Simulation summary

Compound, Space group, System, Theory, Result
TlCdCl3, Cmcm, Na on Cd's site, "the study of a defect (r²SCAN+rVV10, against HSE06's band edges, with one trapped carrier's self-interaction removed)", "defect's formation energy in mid-gap, under the growth that favours it -0.38 eV"
Cd4SiTe6, "Cc, monoclinic", interstitial H, "the study of a defect (r²SCAN+rVV10, against HSE06's band edges)", "defect's formation energy in mid-gap, under the growth that favours it 1.24 eV; formation energy of interstitial H⁺ at the valence-band top 0.68 eV"
Lu2MgTe4, Fd-3m, interstitial H, "the study of a defect (r²SCAN+rVV10, against HSE06's band edges)", "defect's formation energy in mid-gap, under the growth that favours it 1.74 eV"
Cd4SiS6, Cc, interstitial H, "the study of a defect (r²SCAN+rVV10, against HSE06's band edges)", "defect's formation energy in mid-gap, under the growth that favours it 0.73 eV; formation energy of interstitial H⁺ at the valence-band top -0.56 eV"
CaNaAs, "Pnma, orthorhombic", interstitial H, "the study of a defect (r²SCAN+rVV10, against HSE06's band edges)", "defect's formation energy in mid-gap, under the growth that favours it 1.09 eV"
cubic double perovskite AlSr2SbO6, -, O vacancy, "the study of a defect (r²SCAN, against HSE06's band edges)", "defect's formation energy in mid-gap, under the growth that favours it 1.29 eV"
Cs3GaSe3, P21/c, As on Se's site, "the study of a defect (r²SCAN+rVV10, against HSE06's band edges)", "defect's formation energy in mid-gap, under the growth that favours it 0.63 eV"
KSbO2, "C2/c, monoclinic", interstitial H, "the study of a defect (r²SCAN, against HSE06's band edges)", "defect's formation energy in mid-gap, under the growth that favours it 1.14 eV"
CaHfS3, Pnma, interstitial H, "the study of a defect (r²SCAN, against HSE06's band edges)", "defect's formation energy in mid-gap, under the growth that favours it 0.96 eV"
InCsS3, "P21/c, monoclinic", interstitial H, "the study of a defect (r²SCAN+rVV10, against HSE06's band edges)", "defect's formation energy in mid-gap, under the growth that favours it 0.69 eV"
Rb2Te2S, "Cc, monoclinic", interstitial H, "the study of a defect (r²SCAN+rVV10, against HSE06's band edges)", "defect's formation energy in mid-gap, under the growth that favours it 1.05 eV"
PdLi2H6, "Fm-3m, cubic", H interstitial, "the study of a defect (r²SCAN, against HSE06's band edges)", "defect's formation energy in mid-gap, under the growth that favours it 0.25 eV"
lead chromate oxide (Pb2CrO5), "C2/m, monoclinic", Tl substituting for Pb, "the study of a defect (r²SCAN, against HSE06's band edges)", "defect's formation energy in mid-gap, under the growth that favours it 0.84 eV"
Ca4S3F2, R-3m, Na on Ca's site, "the study of a defect (r²SCAN, against HSE06's band edges, with one trapped carrier's self-interaction removed)", "defect's formation energy in mid-gap, under the growth that favours it -0.46 eV"
potassium tetrahydridozincate (K2ZnH4), "P21/m, monoclinic", H interstitial, "the study of a defect (r²SCAN+rVV10, against HSE06's band edges)", "defect's formation energy in mid-gap, under the growth that favours it 1.01 eV"
BeCuBr3, "P42/mnm, tetragonal", Se substituting for Br, "the study of a defect (r²SCAN+rVV10, against HSE06's band edges)", "defect's formation energy in mid-gap, under the growth that favours it 0.37 eV; peak energy of the acceptor's emission 2.11 eV; defect's classical barrier to capture 3.19 eV"
KZnSb, P63/mmc, interstitial H, "the study of a defect (r²SCAN+rVV10, against HSE06's band edges)", "defect's formation energy in mid-gap, under the growth that favours it 1.00 eV"
HgBaO2, "R-3m, rhombohedral", interstitial H, "the study of a defect (r²SCAN+rVV10, against HSE06's band edges)", "defect's formation energy in mid-gap, under the growth that favours it 1.26 eV"
CsAlS2, C2/c, P on S's site, "the study of a defect (r²SCAN+rVV10, against HSE06's band edges)", "defect's formation energy in mid-gap, under the growth that favours it 1.01 eV"
SnZnP14, "Pnma, orthorhombic", interstitial H, "the study of a defect (r²SCAN, against HSE06's band edges)", "defect's formation energy in mid-gap, under the growth that favours it 1.16 eV; formation energy of interstitial H⁺ at the valence-band top 0.22 eV"
lead hafnate (PbHfO3), "R3c, rhombohedral", O vacancy, "the study of a defect (r²SCAN, against HSE06's band edges)", "defect's formation energy in mid-gap, under the growth that favours it 1.54 eV"
Ca4SiP4, "P-43n, cubic", interstitial H, "the study of a defect (r²SCAN, against HSE06's band edges)", "defect's formation energy in mid-gap, under the growth that favours it 1.09 eV; formation energy of interstitial H⁺ at the valence-band top 0.12 eV"
Sr2TeF2, I4/mmm, F vacancy, "the study of a defect (r²SCAN+rVV10, against HSE06's band edges)", "defect's formation energy in mid-gap, under the growth that favours it 0.47 eV"
AgMg2InTe4, I-42m, interstitial H, "the study of a defect (r²SCAN, against HSE06's band edges)", "defect's formation energy in mid-gap, under the growth that favours it 1.71 eV; formation energy of interstitial H⁺ at the valence-band top 0.71 eV"
AgBe2InTe4, I-4, interstitial H, "the study of a defect (r²SCAN, against HSE06's band edges)", "defect's formation energy in mid-gap, under the growth that favours it 1.88 eV; formation energy of interstitial H⁺ at the valence-band top 1.07 eV"
Na2Sc2Si3O10, P-1, F on O's site, "the study of a defect (r²SCAN, against HSE06's band edges, with one trapped carrier's self-interaction removed)", "defect's formation energy in mid-gap, under the growth that favours it 0.09 eV"
ScCuSe2, "P3m1, trigonal", interstitial H, "the study of a defect (r²SCAN, against HSE06's band edges)", "defect's formation energy in mid-gap, under the growth that favours it 1.92 eV"
Ir2MgSe4, "Fd-3m, cubic", interstitial H, "the study of a defect (r²SCAN, against HSE06's band edges)", "defect's formation energy in mid-gap, under the growth that favours it 1.90 eV"
Li4NCl, "R-3m, rhombohedral", S substituting for Cl, "the study of a defect (r²SCAN, against HSE06's band edges, with one trapped carrier's self-interaction removed)", "defect's formation energy in mid-gap, under the growth that favours it 0.26 eV"
LiAgI2, I41/amd, interstitial H, "the study of a defect (r²SCAN+rVV10, against HSE06's band edges)", "defect's formation energy in mid-gap, under the growth that favours it 2.35 eV; formation energy of interstitial H⁺ at the valence-band top, from H2 gas 1.14 eV"
Bi2Mg2Ca3Te2, "R-3m, rhombohedral", interstitial H, "the study of a defect (r²SCAN, against HSE06's band edges)", "defect's formation energy in mid-gap, under the growth that favours it 1.54 eV; formation energy of interstitial H⁺ at the valence-band top 1.58 eV"
Cd3O2Cl2, "P21/c, monoclinic", Na substituting for Cd, "the study of a defect (r²SCAN, against HSE06's band edges, with one trapped carrier's self-interaction removed)", "defect's formation energy in mid-gap, under the growth that favours it 1.59 eV"